Simulation summary

An O atom (bonded to 1 In and 3 Zn at 1.93 to 2.31 Å) in low-density amorphous InGaZnO4 (5.53 g/cm³) (defect-free, quenched sample 5) was studied in r²SCAN (remark: such values missed their lab check; a learned potential made the glass), where its ¹⁷O C_Q equals 2.67 MHz and its electric field gradient asymmetry parameter equals 0.34. Within r²SCAN, an O atom (bonded to 4 In; 3.52 Å from the defect) at interstitial H (charge +1; as a hydroxyl; nearest metals In at 2.5 Å, In at 2.6 Å, In at 2.8 Å, In at 2.9 Å and In at 2.9 Å) in amorphous In-Ga-Zn oxide (In:Ga:Zn = 10:1:1) (remark: such values missed their lab check; a learned potential made the glass; the structure isn't a minimum in HSE06; includes a lasting rearrangement of the glass) is found to have a ¹⁷O C_Q of 3.00 MHz and an electric field gradient asymmetry parameter of 0.84.